Calculated properties

crystal & space group & system & functional & result \\
\hline
MgPdAu6 & I4/mmm & - & DFT (r2SCAN) & lattice constant a 4.038 angstrom; unit cell dimension c 16.71 angstrom; D$_{calc}$ 15.99 g cm⁻³; average nearest-neighbor distance 2.850 angstrom; minimum atomic pair distance r$_{min}$ 2.847 angstrom \\
calcium iridium aluminum silicide (CaIrAl$_4$Si$_2$) & P4/mmm, no. 123 & substitutional indium impurity at the silicon site (In$_{\mathrm{Si}}$), substitution level 1/8 & DFT (r2SCAN) & lattice constant a 4.154 angstrom; unit cell dimension c 8.473 angstrom; mean distance between the dopant and its 5 nearest neighbours 2.676 angstrom; change in cell volume per atom 1.807 % \\
HfSbSe$_4$ & C2/m, no. 12 & - & r2SCAN+D3(BJ) & lattice constant a 14.08 angstrom; b-axis lattice constant 3.773 angstrom; unit cell dimension c 6.755 angstrom \\
alpha-HgS & - & substitutional silicon impurity at the mercury site (Si$_{\mathrm{Hg}}$), substitution level 1/12 & r2SCAN+rVV10 & lattice constant a 3.992 angstrom; unit cell dimension c 9.626 angstrom; mean distance between the dopant and its 2 nearest neighbours 2.389 angstrom; change in cell volume per atom -3.766 % \\